Simulation summary

Q: What does r²SCAN+rVV10 give for I4/m Nb21S8(100) on I4/mmm WSi2(101)?
A: The work of interfacial separation is 3.28 J/m^2, the shortest interfacial contact distance is 2.48 Å and the work function of Nb$_{21}$S$_8$ minus that of WSi$_2$ is -1.25 eV.

Task: estimate the r²SCAN+rVV10 result for the SnWO$_4$(110)/cubic C(100) interface, fit 3.
Answer: work of interfacial separation 0.674 J/m^2, shortest interfacial contact distance 1.38 Å and interfacial dipole -0.573 eV

Q: What does r²SCAN+rVV10 with HSE06 band edges give for a film of RbGeI$_3$(110) on ZnSiO$_3$(010)?
A: The valence band discontinuity ΔE$_v$ (positive if higher in RbGeI$_3$) is 4.03 eV and the conduction band discontinuity ΔE$_c$ (positive if higher in RbGeI$_3$) is -1.17 eV.

Task: estimate the r²SCAN+rVV10 result for Bi1 Mg1 Ni2 O6 in R3.
Answer: density 7.05 g/cc, E$_{compound}$ − E$_{competing}$ phases 54 meV atom⁻¹, atomisation energy per atom 4.60 eV per atom and DOS at the Fermi level 0.18 per eV per atom

Q: What does r²SCAN+rVV10 give for the BaCu$_2$O$_2$(001)/InGaAs$_2$(100) [zincblende (110)] interface, fit 2?
A: The work of interfacial separation is 0.937 J/m^2, the shortest interfacial contact distance is 2.07 Å and the interfacial dipole is -2.51 eV.

Q: What does DFT (r2SCAN) give for Al3 La6 S14 in P3?
A: The density is 4.19 g/cc, the E$_{compound}$ − E$_{competing}$ phases is 42 meV atom⁻¹, the atomisation energy per atom is 5.35 eV per atom and the DOS at the Fermi level is 0.39 per eV per atom.

Q: What does HSE06 with r²SCAN's spin-orbit shift give for a bilayer with PtSe$_2$ on top of SnS$_2$?
A: The computed band gap E$_g$ of SnS$_2$ is 2.46 eV and the computed band gap E$_g$ of PtSe$_2$ is 1.74 eV.

Task: estimate the r²SCAN+rVV10 result for Fd-3m TiW(110) [bcc (110)] on I4/mmm La2O2Te(103) (remark: this method failed a lab check: work of separation).
Answer: work of interfacial separation 1.74 J/m^2

Task: estimate the DFT (r2SCAN) result for Al2 O1 Sc4 in I4/mmm.
Answer: formation energy from the elements -1.14 eV per atom

Q: What does r²SCAN with HSE06 band edges give for the a-ZrO$_2$–Ba$_3$Al interface (remark: a learned potential made the glass; doubtful)?
A: The p-type barrier height is 4.38 eV.

Task: estimate the r²SCAN+rVV10 result for the Cu(100)/CaCd$_2$Sb$_2$(0001) interface, fit 3 (remark: this method failed a lab check: work of separation).
Answer: work of interfacial separation 1.54 J/m^2

Task: estimate the r²SCAN+rVV10 with HSE06 band edges result for P63/mmc CuScO2(11-22) on I-42d CuGaSe2(101).
Answer: valence band discontinuity ΔE$_v$ (positive if higher in CuScO$_2$) -1.01 eV and conduction band discontinuity ΔE$_c$ (positive if higher in CuScO$_2$) 1.28 eV

Q: What does DFT (r2SCAN) give for La2O in Fd-3m?
A: The computed band gap is 0.00 eV.

Q: What does r²SCAN+rVV10 give for the LuS(100)/Ir$_3$Ge$_7$(100) interface?
A: The work of interfacial separation is 2.09 J/m^2, the shortest interfacial contact distance is 2.29 Å and the work function of LuS minus that of Ir$_3$Ge$_7$ is -2.34 eV.

Q: What does r²SCAN+rVV10 give for Tl(0001) in contact with ZnWO$_4$(010) (remark: this method failed a lab check: a work of adhesion's change between two substrates)?
A: The work of separation (WoS) is 0.490 J/m^2, the effective work of adhesion min(W$_{sep}$, 2γ_metal) is 0.486 J/m^2 and the contact angle is 87.9 deg.

Q: What does DFT (r2SCAN) give for Ba2MgGe2O7 in P-421m?
A: The compression modulus is 81 GPa.